With RPBE//r2SCAN+rVV10, we obtain for the reaction H* + H* → H2(g) (recombinative desorption; both atoms leave one Ge atom) with both atoms from the first of two neighbouring top atoms that aren't dimerised (GeH-H and GeH-H) on H-covered Si(001)-2×1, with its top layer of Ge (2.36 nm² cell) (remark: not checked against measurements; includes a rearrangement after desorption) an E_des of the gaseous product of -0.49 eV.

With HSE06-D3(BJ)//r2SCAN+rVV10 with a ωB97M-V cluster correction, we obtain for the etch step (*Si)3Si(CH3) + HF(g) + HF(g) → (*Si)2SiF(CH3) + *SiH + HF(g) (HF breaking the Si-Si back bond, with a second HF as the proton's relay) on fully CH₃-capped Si(111) (1:1 ratio of CH₃ to top-layer Si) (1.15 nm² cell) (remark: not checked against measurements; a better way to the gas may need less) a desorption energy of the gas-phase product of 0.27 eV.

With HSE06-D3(BJ)//r2SCAN+rVV10 with a CCSD(T) cluster correction, we obtain for the etch step (*O)SiF3 + CF4(g) → *OCF3 + SiF4(g) (CF4 breaking the last Si-O back bond; once the site has reacted with 2 HF) on a-SiO₂ (4.1 OH/nm²) (at the Si that starts bonded to F at 1.56, F at 1.57, F at 1.57 and O at 1.60 Å, whose 1.60 Å bond breaks, 1.45 nm² cell) (remark: not checked against measurements; a better way to the gas may need less; one patch of a glass that a learned potential made; one site of one small amorphous model; the surface is metastable, as it has a lower form) a desorption energy of the gas-phase product of 0.25 eV.

With RPBE//r2SCAN+rVV10, we obtain for the etch step *RuF3 + *F → RuF4(g) (the Ru is an adatom, and takes F from the terrace) on F-covered Ru(0001) (4.0 F atoms per nm² on the terrace) (1.01 nm² cell) (remark: not checked against measurements; a structure isn't fully relaxed; the open-shell product is less sure) a desorption energy (E_des) of the gas-phase product of 2.30 eV and an energy to desorb the gaseous product from its lowest-energy adsorbed form found of 2.21 eV.

With rev-vdW-DF2//r2SCAN+rVV10, we obtain for the etch step *NbCl + *Cl → NbCl2(g) (the Nb is an adatom, and takes Cl from the terrace) on Cl-covered Nb(110) (3.3 Cl atoms per nm² on the terrace) (1.23 nm² cell) (remark: not checked against measurements; the open-shell product is less sure) a desorption energy (E_des) of the gas-phase product of 5.06 eV and an energy to desorb the gaseous product from its lowest-energy adsorbed form found of 5.23 eV.

Calculations on the etch step *HfF5 + *O + HF(g) + HF(g) → *HfF5-F + *O-H + HF(g) (HF splitting its H-F bond over HfF5 and O, with a second HF as the proton's relay) on amorphous HfO2 with 6.7 F per nm² (at a site where one Hf atom starts bonded to F at 1.89, F at 2.06, F at 2.09, F at 2.15, F at 2.16, O at 1.96 Å, 1.19 nm² cell) with RPBE//r2SCAN+rVV10 (remark: not checked against measurements; a better way to the gas may need less; one patch of a glass that a learned potential made; one site of one small amorphous model; the surface is metastable, as it has a lower form) yield a desorption energy (E_des) of the gas-phase product of 0.59 eV.

Calculations on the etch step (*N)2(*NH)Si(OH) + HF(g) + H2O(g) → (*N)2SiF(OH)···*NH2 + H2O(g) (HF adding across the Si-N back bond (to *NH), with H2O as the proton's relay) on β-Si₃N₄(0001) slab capped with 6.0 NH₂/nm² and 6.0 NH/nm² (1.50 nm² cell) with RPBE//r2SCAN+rVV10 (remark: not checked against measurements; a better way to the gas may need less) yield a desorption energy of the gas-phase product of 0.31 eV.

Calculations on the etch step *Al + *NH2 + HI(g) → *Al-I + NH3(g) (HI turning NH2 into NH3) on NH₂/NH₃-terminated AlN(0001) (3:1 ratio, all topmost Al sites occupied) (1.00 nm² cell) with r2SCAN+rVV10 (remark: not checked against measurements; a better way to the gas may need less; other bonds change too; the polar slab has an unscreened field) yield a desorption energy of the gas-phase product of 1.95 eV.

Calculations on the etch step *OH + *OH → *O + H2O(g) (H2O forming from OH and a neighbouring OH; once the site has reacted with 2 HCl) on clean NiO(100) (1.38 nm² cell) with ωB97M-V//r2SCAN+rVV10 (remark: not checked against measurements; no Hubbard U) yield a desorption energy (E_des) of the gas-phase product of -0.11 eV.

With rev-vdW-DF2//r2SCAN+rVV10, we obtain for the reaction NH3(g) + CH3* → NH2* + CH4(g) (exchange with a surface group; the molecule's H atom bonds to the surface group's C atom, and the rest of the molecule stays on the surface) at a surface Ga atom on Al₀.₂₅Ga₀.₇₅N(0001) surface with spectator H adatoms away from the reaction site (H on three top atoms in four, a neighbouring Ga bears H, 1.04 nm² cell) (remark: not checked against measurements; includes a rearrangement after desorption; one random arrangement of the alloy) an E_des of the gaseous product of -0.19 eV.

With r2SCAN+rVV10, we obtain for the reaction GeH2* → Ge* + H2(g) (elimination from an adsorbed fragment; the group's H leaves with one of its own H atoms) bridging neighbouring atoms of two dimers in one row (Ge and Ge) on Ge(001) 2×1 surface without co-adsorbates (2.56 nm² cell) (remark: not checked against measurements; includes a rearrangement after desorption; other bonds change too; the surface rearranged as it relaxed) an E_des of the gaseous product of -0.69 eV.

Calculations on the etch step *MoOCl2 + *Cl → MoOCl3(g) (the Mo is an adatom, and takes Cl from the terrace) on Cl-covered Mo(110) (0.9 Cl atoms per nm² on the terrace) (1.12 nm² cell) with r2SCAN+rVV10 (remark: not checked against measurements; a structure isn't fully relaxed; the open-shell product is less sure) yield an energy to desorb the gaseous product from its lowest-energy adsorbed form found of 5.65 eV.